Simulation summary

compound & system & method & remark & ΔE_diss(0 K) [eV] \\
\hline
gas-phase dissociation AuMe(CNMe) → AuMe + CNMe & CNMe: methyl isocyanide & r2SCAN-D4//ωB97X-D3(BJ) & not checked against measurements & 1.99 \\
gas-phase dissociation Ir(EtCp)(cod) → Ir(cod) + EtCp & cod: 1,5-cyclooctadiene & r2SCAN-D4//ωB97X-D3(BJ) & not checked against measurements & 4.79 \\
unimolecular decomposition of WO2(OH)2(g) to WO(OH)2(g) and O(g) & - & ωB97M-V//ωB97X-D3(BJ) & not checked against measurements & 6.83 \\
gas-phase dissociation SnHEt3 → SnEt3 + H & - & PBE0-D3(BJ)//ωB97X-D3(BJ) & not checked against measurements & 3.08 \\
the gas-phase dissociation TiMeCl2 → TiCl2 + CH3 & - & B2GP-PLYP-D3(BJ)//ωB97X-D3(BJ) & not checked against measurements & 2.45 \\
loss of OH from Cd(OH)2 to give Cd(OH) in the gas phase & - & ωB97M-V//ωB97X-D3(BJ) & not checked against measurements & 3.53 \\
gas-phase dissociation Ru(EtCp)Et(CO) → Ru(EtCp)(CO) + C2H5 & - & r2SCAN-D4//ωB97X-D3(BJ) & not checked against measurements & 2.82 \\
loss of PF3 from Rh(PF3)4 to give Rh(PF3)3 in the gas phase & - & r2SCAN-D4//ωB97X-D3(BJ) & not checked against measurements & 1.46 \\
the gas-phase dissociation InMe2(OSiMe3) → InMe(OSiMe3) + CH3 & - & ωB97M-V//ωB97X-D3(BJ) & not checked against measurements & 2.69 \\
the gas-phase dissociation SeI3 → SeI2 + I & - & CCSD(T)//ωB97X-D3(BJ) & not checked against measurements & 0.22 \\
gas-phase dissociation GaMe2(OSiH3) → GaMe(OSiH3) + CH3 & - & r2SCAN-D4//ωB97X-D3(BJ) & not checked against measurements & 2.93 \\
the gas-phase dissociation NiCl2(thf) → NiCl2 + THF & thf: tetrahydrofuran & PBE0-D3(BJ)//ωB97X-D3(BJ) & not checked against measurements & 1.00 \\